Compound, Space group, System, Method, Remark, Result
Ti5TaCo4, P4/mmm, -, GGA-PBEsol, without LO-TO splitting, highest-frequency Γ mode without LO–TO splitting 308 cm⁻¹
K2SBr3Cl3, Fmm2, -, GGA-PBEsol, -, cell volume per atom 27.3 Å³/atom
BaSr2Sc2O6, I4/mmm, "neutral Sc-on-Sr antisite (Sc_Sr), supercell of 33 atoms", HSE, doubtful, total spin moment per cell 0.000 μB; largest local magnetic moment (spin contribution) 0.035 μB
Nb2NiGe2, C2/m, -, PET-OMat-S (machine-learned potential), without LO-TO splitting, highest-frequency Γ mode without LO–TO splitting 316 cm⁻¹
Sr2MnO3Cl, P4/nmm, "(100)-oriented surface, 5.8-Å-thick slab", HSE, doubtful: it includes the strain energy of another functional's geometry, surface energy σ 0.84 J/m2
La2PdGe2, C2/m, -, GGA-PBEsol, -, K0 70 GPa
Li9SiGe2, Immm, -, DFT-LDA, -, density of states N(E) averaged over approximately EF ± 0.4 eV 0.316 states/eV per atom; mixing energy relative to Li3Ge and Li3Si in the Fm-3m structure 0.038 meV/atom
tungsten hemicarbide (W2C), P-31m, "Br dopant on a C site (Br_C) (site 1 of 2), sublattice concentration 1/9", GGA-PBEsol, -, density of states N(E) averaged over approximately EF ± 0.4 eV 0.547 states/eV per atom